First-principles data

Task: estimate the r2SCAN result for a free-standing 4.01 nm thick (111) film of Al3Sc [Pm-3m] (17 atomic layers).
Answer: relaxed interlayer distance between layers 1 and 2 from the top 2.420 Å, relaxed interlayer distance between layers 2 and 3 from the top 2.383 Å and relaxed interlayer distance between layers 3 and 4 from the top 2.360 Å